Computed values

Crystal  Space group  Case  observed  Functional  Remark  Result
2H-LiTaSe₂  -  -  -  DFT-PBEsol  -  elastic modulus C13 40.96 GPa; elastic modulus C33 110.5 GPa; elastic modulus C44 47.64 GPa; Hill-averaged Poisson ratio 0.218; isotropic aggregate V_P 4.232 km s⁻¹; v_t (polycrystal) 2.542 km s⁻¹
Tl₂TeCl₄I₂  I4/m  -  -  DFT-PBEsol  -  elastic modulus C13 10.74 GPa; elastic modulus C33 30.94 GPa; elastic modulus C44 7.26 GPa; Hill-averaged Poisson ratio 0.296
CoRh4Ni2Cu  P4mm  on the lattice of CoPt4Ni2Cu  -  DFT-PBEsol  -  elastic modulus C13 142.7 GPa; elastic modulus C33 224.3 GPa; elastic modulus C44 120.2 GPa; highest spin moment of any atom 1.737 Bohr magnetons; Hill-averaged Poisson ratio 0.289; isotropic aggregate V_P 5.208 km s⁻¹
K₂InBiI₆  R3  -  -  DFT-PBEsol  -  elastic modulus C13 11.51 GPa; elastic modulus C33 14.40 GPa; elastic modulus C44 7.28 GPa; Hill-averaged Poisson ratio 0.360; isotropic aggregate V_P 2.120 km s⁻¹; v_t (polycrystal) 0.992 km s⁻¹
ScInPo₂  P3̄m1  -  -  WC  -  elastic modulus C13 27.15 GPa; elastic modulus C33 61.98 GPa; elastic modulus C44 22.72 GPa; Hill-averaged Poisson ratio 0.292; isotropic aggregate V_P 2.809 km s⁻¹; v_t (polycrystal) 1.523 km s⁻¹
IrPd  I4₁/amd  -  -  DFT-HSE06  -  elastic modulus C13 221.3 GPa; elastic modulus C33 438.0 GPa; elastic modulus C44 144.3 GPa; Hill-averaged Poisson ratio 0.313; isotropic aggregate V_P 5.121 km s⁻¹; v_t (polycrystal) 2.670 km s⁻¹
Li₄ZrS₄  I4̄2m  -  -  DFT-r2SCAN  -  elastic modulus C13 17.50 GPa; elastic modulus C33 31.31 GPa; elastic modulus C44 12.34 GPa; Hill-averaged Poisson ratio 0.269; isotropic aggregate V_P 4.701 km s⁻¹; v_t (polycrystal) 2.641 km s⁻¹
TiAu2  P6/mmm  -  -  DFT-r2SCAN  -  elastic modulus C13 72.02 GPa; elastic modulus C33 317.3 GPa; elastic modulus C44 21.73 GPa; Hill-averaged Poisson ratio 0.389; isotropic aggregate V_P 3.886 km s⁻¹; v_t (polycrystal) 1.659 km s⁻¹
Sr₂RhCoN  P4/mmm  -  -  DFT-r2SCAN  -  elastic modulus C13 32.62 GPa; elastic modulus C33 279.7 GPa; elastic modulus C44 24.56 GPa; highest spin moment of any atom 1.921 Bohr magnetons; Hill-averaged Poisson ratio 0.277; isotropic aggregate V_P 4.649 km s⁻¹
TiMnIrCu  P4₂/mmc  -  -  DFT-r2SCAN  doubtful  elastic modulus C13 162.2 GPa; elastic modulus C33 275.5 GPa; elastic modulus C44 114.3 GPa; highest spin moment of any atom 3.561 Bohr magnetons; Hill-averaged Poisson ratio 0.305; isotropic aggregate V_P 5.058 km s⁻¹
RbMg₄Bi₃  P4/mmm  -  -  DFT-PBEsol  -  elastic modulus C13 10.95 GPa; elastic modulus C33 32.37 GPa; elastic modulus C44 7.40 GPa; Hill-averaged Poisson ratio 0.270; isotropic aggregate V_P 2.701 km s⁻¹; v_t (polycrystal) 1.517 km s⁻¹
CsMg₄SbAs₂  P4/mmm  -  -  DFT-r2SCAN  -  elastic modulus C13 10.62 GPa; elastic modulus C33 39.70 GPa; elastic modulus C44 9.11 GPa; Hill-averaged Poisson ratio 0.242; isotropic aggregate V_P 3.721 km s⁻¹; v_t (polycrystal) 2.171 km s⁻¹
CrS  P63/mmc  -  CrS (monoclinic, C2/c): ordered moment = 3.4 μB (for Cr, neutron diffraction)  DFT-PBEsol  not the ground state  elastic modulus C13 66.78 GPa; elastic modulus C33 221.8 GPa; elastic modulus C44 112.3 GPa; highest spin moment of any atom 2.213 Bohr magnetons; Hill-averaged Poisson ratio 0.176; isotropic aggregate V_P 6.110 km s⁻¹
AuScO₂  R3̄m  on the lattice of AgScO2  -  DFT-r2SCAN  -  elastic modulus C13 103.7 GPa; elastic modulus C33 370.7 GPa; elastic modulus C44 22.33 GPa; Hill-averaged Poisson ratio 0.352; isotropic aggregate V_P 5.070 km s⁻¹; v_t (polycrystal) 2.424 km s⁻¹
ScSnN₂  P4/mmm  -  -  DFT-PBEsol  -  elastic modulus C13 94.66 GPa; elastic modulus C33 280.0 GPa; elastic modulus C44 57.20 GPa; Hill-averaged Poisson ratio 0.281; isotropic aggregate V_P 6.611 km s⁻¹; v_t (polycrystal) 3.648 km s⁻¹
Sr₃Bi₂O₄Te₂  R3̄m  -  -  rVV10  -  elastic modulus C13 26.44 GPa; elastic modulus C33 63.47 GPa; elastic modulus C44 13.68 GPa; Hill-averaged Poisson ratio 0.316; isotropic aggregate V_P 3.412 km s⁻¹; v_t (polycrystal) 1.771 km s⁻¹
BiInF₆  R3̄  -  -  GAM  doubtful: it relaxed to a cell whose proportions differ from the given one's by over 8%  elastic modulus C13 10.86 GPa; elastic modulus C33 39.37 GPa; elastic modulus C44 23.12 GPa; Hill-averaged Poisson ratio 0.031; isotropic aggregate V_P 2.444 km s⁻¹; v_t (polycrystal) 1.700 km s⁻¹
LaTlSeTe  R3m  -  -  DFT-r2SCAN  -  elastic modulus C13 22.26 GPa; elastic modulus C33 45.04 GPa; elastic modulus C44 21.05 GPa; Hill-averaged Poisson ratio 0.267; isotropic aggregate V_P 2.953 km s⁻¹; v_t (polycrystal) 1.666 km s⁻¹
ZrCo₇  P6̄m2  on the lattice of TiCo7  -  DFT-PBEsol  -  elastic modulus C13 175.2 GPa; elastic modulus C33 459.8 GPa; elastic modulus C44 97.76 GPa; highest spin moment of any atom 1.389 Bohr magnetons; Hill-averaged Poisson ratio 0.345; isotropic aggregate V_P 6.380 km s⁻¹
KLuTe2  R-3m  -  -  BEEF-vdW  -  elastic modulus C13 16.75 GPa; elastic modulus C33 48.63 GPa; elastic modulus C44 19.29 GPa; Hill-averaged Poisson ratio 0.236; isotropic aggregate V_P 3.134 km s⁻¹; v_t (polycrystal) 1.843 km s⁻¹
Au3Mg  I4/mmm  -  -  DFT-r2SCAN  -  elastic modulus C13 116.3 GPa; elastic modulus C33 157.3 GPa; elastic modulus C44 45.85 GPa; Hill-averaged Poisson ratio 0.387; isotropic aggregate V_P 3.364 km s⁻¹; v_t (polycrystal) 1.443 km s⁻¹
Hf₂O  P3̄m1  -  -  DFT-r2SCAN  -  elastic modulus C13 124.0 GPa; elastic modulus C33 326.8 GPa; elastic modulus C44 124.0 GPa; Hill-averaged Poisson ratio 0.253; isotropic aggregate V_P 5.030 km s⁻¹; v_t (polycrystal) 2.893 km s⁻¹
Mn₂Fe₃Pt₅  P4/mmm  -  -  DFT-r2SCAN  not the ground state  elastic modulus C13 166.2 GPa; elastic modulus C33 282.1 GPa; elastic modulus C44 101.7 GPa; highest spin moment of any atom 4.103 Bohr magnetons; Hill-averaged Poisson ratio 0.320; isotropic aggregate V_P 4.611 km s⁻¹
AlB2-type niobium diboride  P6/mmm  -  -  optB88-vdW  -  elastic modulus C13 193.3 GPa; elastic modulus C33 403.8 GPa; elastic modulus C44 210.2 GPa; Hill-averaged Poisson ratio 0.221; isotropic aggregate V_P 8.925 km s⁻¹; v_t (polycrystal) 5.342 km s⁻¹
Cu₂CdSiSe₄  I4̄2m  -  -  DFT-PBEsol  -  elastic modulus C13 58.53 GPa; elastic modulus C33 84.90 GPa; elastic modulus C44 34.59 GPa; median photon energy of the optical transitions 3.693 eV; Hill-averaged Poisson ratio 0.339; isotropic aggregate V_P 4.334 km s⁻¹
RbMgP  P4/nmm  -  -  DFT-r2SCAN  -  elastic modulus C13 16.10 GPa; elastic modulus C33 37.17 GPa; elastic modulus C44 13.00 GPa; Hill-averaged Poisson ratio 0.222; isotropic aggregate V_P 4.360 km s⁻¹; v_t (polycrystal) 2.607 km s⁻¹
vanadium(III) oxyfluoride (VOF)  P4₁2₁2  -  -  DFT-PBEsol  -  elastic modulus C13 143.7 GPa; elastic modulus C33 289.0 GPa; elastic modulus C44 69.27 GPa; highest spin moment of any atom 1.585 Bohr magnetons; Hill-averaged Poisson ratio 0.345
MnPt3  P63/mmc  -  MnPt3 (Pm-3m): ordered moment = 3.6 μB (for Mn)  DFT-r2SCAN  -  elastic modulus C13 153.7 GPa; elastic modulus C33 343.6 GPa; elastic modulus C44 53.48 GPa; highest spin moment of any atom 4.151 Bohr magnetons; Hill-averaged Poisson ratio 0.350; isotropic aggregate V_P 4.243 km s⁻¹
Hf₂CN₄  P3̄m1  -  -  DFT-PBEsol  -  elastic modulus C13 118.7 GPa; elastic modulus C33 345.2 GPa; elastic modulus C44 15.85 GPa; Hill-averaged Poisson ratio 0.413; isotropic aggregate V_P 5.193 km s⁻¹; v_t (polycrystal) 1.994 km s⁻¹
PbAs₂S₄  R3̄m  -  -  DFT (LDA)  -  elastic modulus C13 35.54 GPa; elastic modulus C33 65.73 GPa; elastic modulus C44 49.29 GPa; Hill-averaged Poisson ratio 0.222
AgAlGeS₄  I4̄  -  -  DFT-r2SCAN  -  elastic modulus C13 37.90 GPa; elastic modulus C33 58.55 GPa; elastic modulus C44 26.92 GPa; median photon energy of the optical transitions 6.458 eV; Hill-averaged Poisson ratio 0.303; isotropic aggregate V_P 4.343 km s⁻¹
RuPb₂  P4/mmm  -  -  DFT-r2SCAN  -  elastic modulus C13 26.18 GPa; elastic modulus C33 94.76 GPa; elastic modulus C44 3.11 GPa; Hill-averaged Poisson ratio 0.392